DFT results

Formula & Space group & System & Method & Computed energy gap [eV] \\
\hline
AlGaN$_2$ & R3m & biaxially strained by +1.6% in the (0001) plane & GW (G0W0 from PBE) & 3.84 \\